According to r²SCAN+rVV10, a C atom (in C3H9Si; bonded to 3 H and Si; C-Si 1.90 Å) of reacted SiMe3Cl (split into C3H9Si (on O) and Cl (on Hf)) on bare amorphous HfO2 (coverage 0.84 per nm²) (remark: one small patch, and a learned potential made the glass; other products may be lower) has a shortest C–H bond of 1.09 Å, a longest C-H bond distance of 1.10 Å and a vertical position with respect to the top non-H surface atom prior to adsorption of 0.7 Å.